DFT results

(CH3)2NNH2 adsorbed on Ir(111) precovered with 1.9 hfac per nm², 1.61 nm² cell, hfac: hexafluoroacetylacetonate
functional: r²SCAN+rVV10//rev-vdW-DF2
remark: the same calculation in rev-vdW-DF2 missed its lab check on clean surfaces
surface binding energy of the adsorbate, E_b (negative if bound): -2.64 eV